r2SCAN+rVV10 + spin-orbit coupling gives Pt_Se in free-standing monolayer 2H-WSe2 (remark: such values missed their lab check) a transition level above valence band (0/-1) of 1.52 eV, a transition level below conduction band (0/-1) of -0.11 eV and a transition level relative to the vacuum level (0/-1) of -3.57 eV.

HSE06 gives interstitial oxygen in amorphous indium gallium zinc oxide (In:Ga:Zn = 2:1:2) (at a site where it rests at charge 0 as a peroxide ion, with O bonded to Zn at 1.99 Å, Zn at 2.05 Å, and O bonded to Ga at 2.10 Å, In at 2.24 Å, Zn at 2.25 Å) (remark: a learned potential made the glass; not checked against measurements, and a related check on crystals missed; one site in one model) a transition level above valence band (0/-2) of 1.54 eV.

r2SCAN with HSE06 band edges predicts that an iridium dopant on a tantalum site in B-Ta2O5 (C2/c, monoclinic) (remark: spin-orbit coupling matters here, and is left out; less sure for a partly filled d or f shell; the host's gap is unsure) has a transition level above valence band (+3/+2) of 0.73 eV, a transition level below conduction band (+3/+2) of 4.01 eV, a transition level above valence band (+2/+1) of 1.00 eV, a transition level below conduction band (+2/+1) of 3.74 eV, a transition level above valence band (+1/0) of 1.83 eV and a transition level below conduction band (+1/0) of 2.91 eV.

r2SCAN with HSE06 band edges gives a boron dopant on a nitrogen site in sinoite (Si2ON2) (remark: a charge may not be stable; an unsure finite-size correction; the carriers may be the host's own; the host's gap may be too narrow) a transition level above valence band (+4/+3) of 0.28 eV and a transition level below conduction band (+4/+3) of 6.33 eV.

r2SCAN+rVV10 gives In_Se in free-standing monolayer InSe (remark: such values missed their lab check) a transition level above valence band (0/-1) of 1.66 eV, a transition level below conduction band (0/-1) of 0.41 eV and a transition level relative to the vacuum level (0/-1) of -4.61 eV.

r2SCAN with HSE06 band edges predicts that a scandium dopant on a titanium site in rutile (TiO2) (remark: less sure for a partly filled d or f shell; a charge may not be stable; the host's gap is unsure; this method missed its lab check) has a transition level above valence band (+1/-1) of 0.04 eV and a transition level below conduction band (+1/-1) of 3.34 eV.

DD-RSH-CAM predicts that a carbon dopant on an oxygen site in HfZrO4 (P2_1, monoclinic) (chemically ordered alloy, host site 2a with 2 Zr/2 Hf/4 O coordination, d_avg = 2.38 Å) (remark: an unsure finite-size correction) has a transition level above valence band (+6/+4) of 3.27 eV and a transition level below conduction band (+6/+4) of 3.47 eV.

dielectric-dependent range-separated hybrid r2SCAN gives S_Sn in a puckered SnS single layer without substrate (remark: the same atoms are lower as another defect; one charge is never the lowest in HSE06 (negative U); an unsure charge correction; such values missed their lab check) a transition level above valence band (-1/-2) of 1.44 eV, a transition level below conduction band (-1/-2) of 1.65 eV and a transition level relative to the vacuum level (-1/-2) of -4.23 eV.

DD-RSH-CAM gives a sulfur dopant on a phosphorus site in zinc blende GaP (remark: a less sure level; may be too deep; this method missed its lab check) a transition level above valence band (+1/0) of 2.20 eV and a transition level below conduction band (+1/0) of 0.12 eV. Experimentally, GaP (F-43m) has a defect level below the conduction band of 0.1 eV (for S, donor, ionisation energy, rounded value). Experimentally, GaP (zincblende, F-43m) has a defect level below the conduction band of 0.107 eV (for S, donor, P site).

r2SCAN with HSE06 band edges + a hydrogenic model with r2SCAN's band mass gives a magnesium interstitial in Ge-I (remark: an unsure finite-size correction; a lower state may be missing; spin-orbit coupling matters here, and is left out; too shallow, from the light mass at Γ; this method missed its lab check) a transition level above valence band (+2/+1) of 0.75 eV, a transition level below conduction band (+2/+1) of 0.01 eV, a transition level above valence band (+1/0) of 0.76 eV and a transition level below conduction band (+1/0) of 0.00 eV.

HSE06 predicts that indium adatom on free-standing single-layer 1T-SnS2 (remark: a shallow level, mostly set by the cell's size; depends on the cell's size; such values missed their lab check) has a transition level above valence band (+1/0) of 2.05 eV, a transition level below conduction band (+1/0) of 0.47 eV and a transition level relative to the vacuum level (+1/0) of -5.39 eV.

HSE06 gives a phosphorus dopant on a silicon site adjacent to the oxygen self-interstitial in α-quartz SiO2 (ground-state structure at each charge state q) (remark: not checked against measurements) a transition level above valence band (+1/0) of 2.79 eV, a pressure coefficient of the transition level's height above the valence band (+1/0) of -5 meV/GPa and a pressure coefficient of the transition level's depth below the conduction band (+1/0) of 110 meV/GPa.

rev-vdW-DF2 predicts that Sn_Se in a puckered SnSe single layer without substrate (remark: an unsure charge correction; such values missed their lab check) has a transition level above valence band (+2/0) of 0.10 eV, a transition level below conduction band (+2/0) of 0.91 eV and a transition level relative to the vacuum level (+2/0) of -4.43 eV.

HSE06 on r2SCAN geometries gives an extra Ru atom in organosilicate glass (SiCOH) with two methyl groups to three Si (mean over cells' lowest sites) (remark: not checked against measurements; the glass is a bond-switching model) a transition level above valence band (+2/+1) of 1.63 eV, a transition level above valence band (+1/0) of 3.41 eV and a transition level above valence band (0/-1) of 5.53 eV.

G₀W₀@r2SCAN + r2SCAN+rVV10 relaxation energies predicts that B on Te's site in rhombohedral Bi2Te3 (R-3m) (on the 6c site with 3 Bi + 2 Te neighbours at a mean 3.36 Å) (remark: spin-orbit coupling matters here, and is left out; a charge may not be stable; not converged with the cell's size; not checked against measurements) has a transition level above valence band (-1/-2) of 0.69 eV.

DD-RSH-CAM predicts that a tin dopant on an arsenic site in CuAu-ordered GaAlAs2 (atomically ordered alloy) (remark: a lower state may be missing; this method missed its lab check) has a transition level above valence band (0/-1) of 0.61 eV and a transition level below conduction band (0/-1) of 1.42 eV.

HSE06 gives a rhenium dopant on a gallium site in InGaZnO4 (P2/m, monoclinic) (cation-ordered cell, minimum-energy defect configuration for every charge state) (remark: not checked against measurements) a transition level above valence band (+3/+2) of 1.16 eV, a pressure coefficient of the transition level's height above the valence band (+3/+2) of -33 meV/GPa and a pressure coefficient of the transition level's depth below the conduction band (+3/+2) of 56 meV/GPa.

DD-r2SCAN predicts that a technetium dopant on a gallium site in hexagonal GaN (ground-state structure at each charge state q) (remark: not checked against measurements) has a transition level above valence band (+1/0) of 2.63 eV, a pressure coefficient of the transition level's height above the valence band (+1/0) of 2 meV/GPa and a pressure coefficient of the transition level's depth below the conduction band (+1/0) of 35 meV/GPa.

HSE06 predicts that an indium dopant on a silicon site in beta-Si3N4 (remark: a charge may not be stable; a lower state may be missing; the carriers may be the host's own; the host's gap may be too narrow; not checked against measurements) has a transition level above valence band (-1/-3) of 5.47 eV and a transition level below conduction band (-1/-3) of 0.30 eV.

r2SCAN+rVV10 on r2SCAN geometries predicts that an additional antimony atom in the amorphous Al2O3 matrix (averaged over cells with only the lowest-energy site of each counted) (remark: not checked against measurements; a learned potential made the glass; charge or spin leaves the guest in some cells; an electronic state is unsure; inside a band) has a transition level above valence band (+4/+3) of -0.36 eV.

DD-RSH-CAM predicts that a molybdenum interstitial in monoclinic HfO2 (remark: a lower state may be missing; less sure for a partly filled d or f shell; this method missed its lab check) has a transition level above valence band (+5/+4) of 1.77 eV, a transition level below conduction band (+5/+4) of 5.01 eV, a transition level above valence band (+4/+3) of 2.63 eV, a transition level below conduction band (+4/+3) of 4.15 eV, a transition level above valence band (+3/+2) of 3.34 eV and a transition level below conduction band (+3/+2) of 3.44 eV.

r²SCAN predicts that a boron dopant on a carbon site adjacent to a hydrogen interstitial in 3C-SiC (ground-state structure at each charge state q) (remark: one charge would lose its carrier to a band; not checked against measurements) has a transition level above valence band (+1/0) of -0.14 eV, a pressure coefficient of the transition level's height above the valence band (+1/0) of 1 meV/GPa and a pressure coefficient of the transition level's depth below the conduction band (+1/0) of -3 meV/GPa.

DD-RSH-CAM predicts that Ta on In's site in InAl7N8 (Cm) (an ordered alloy) (remark: spin-orbit coupling matters here, and is left out; less sure for a partly filled d or f shell; a charge may not be stable) has a transition level above valence band (0/-1) of 5.18 eV and a transition level below conduction band (0/-1) of 0.05 eV.

r2SCAN+rVV10 + spin-orbit coupling predicts that P on B's site in free-standing monolayer h-BN (remark: such values missed their lab check) has a transition level above valence band (+1/0) of 0.09 eV and a transition level relative to the vacuum level (+1/0) of -5.95 eV.

r2SCAN+rVV10 gives In_Sn point defect in suspended monolayer 1T-SnSe2 (remark: one charge is never the lowest in HSE06 (negative U); such values missed their lab check) a transition level above valence band (+1/0) of 0.17 eV, a transition level below conduction band (+1/0) of 0.94 eV, a transition level relative to the vacuum level (+1/0) of -6.17 eV, a transition level above valence band (0/-1) of 0.41 eV, a transition level below conduction band (0/-1) of 0.69 eV and a transition level relative to the vacuum level (0/-1) of -5.92 eV.

DD-r2SCAN gives substitutional nitrogen adjacent to a hydrogen interstitial in C (Fd-3m, cubic) (ground-state structure at each charge state q) a transition level above valence band (+1/0) of 0.99 eV, a pressure coefficient of the transition level's height above the valence band (+1/0) of 1 meV/GPa and a pressure coefficient of the transition level's depth below the conduction band (+1/0) of 5 meV/GPa.

DD-RSH-CAM + a hydrogenic model with r2SCAN's band mass predicts that a zirconium dopant on a bismuth site in BiSbTe3 (P2/m, monoclinic) (atomically ordered alloy) (remark: an unsure finite-size correction; spin-orbit coupling matters here, and is left out; less sure for a partly filled d or f shell; this method missed its lab check) has a transition level above valence band (+1/0) of 0.46 eV and a transition level below conduction band (+1/0) of 0.00 eV.

HSE06 gives a single titanium atom adsorbed on a suspended GaS monolayer (remark: the same atoms are lower as another defect; such values missed their lab check) a transition level above valence band (0/-1) of 2.90 eV, a transition level below conduction band (0/-1) of 0.34 eV and a transition level relative to the vacuum level (0/-1) of -3.88 eV.

DD-RSH-CAM gives a germanium dopant on a lanthanum site in cubic La2O3 (site 8a, first coordination shell 6 × O, average site–O distance 2.45 Å) (remark: r2SCAN misplaces the host's 4f levels; the host's gap may be too wide; this method missed its lab check) a transition level above valence band (+1/-1) of 4.12 eV and a transition level below conduction band (+1/-1) of 2.09 eV.

DD-RSH-CAM gives an argon interstitial in alpha-GeTe (R3m, rhombohedral) (remark: the carriers may be the host's own; a charge may not be stable; a lower state may be missing; the guest may have taken a host atom's site; spin-orbit coupling matters here, and is left out; this method missed its lab check) a transition level above valence band (0/-2) of 0.36 eV and a transition level below conduction band (0/-2) of 0.18 eV.

HSE06 gives Y_Te in free-standing monolayer 2H-MoTe2 (remark: such values missed their lab check) a transition level above valence band (+1/0) of 0.39 eV, a transition level below conduction band (+1/0) of 1.18 eV, a transition level relative to the vacuum level (+1/0) of -4.83 eV, a transition level above valence band (0/-1) of 1.11 eV, a transition level below conduction band (0/-1) of 0.46 eV and a transition level relative to the vacuum level (0/-1) of -4.10 eV.

r2SCAN+rVV10 + spin-orbit coupling gives Al on Mo's site in free-standing monolayer 2H-MoSe2 (remark: such values missed their lab check) a transition level above valence band (-1/-2) of 1.63 eV, a transition level below conduction band (-1/-2) of -0.17 eV and a transition level relative to the vacuum level (-1/-2) of -3.85 eV.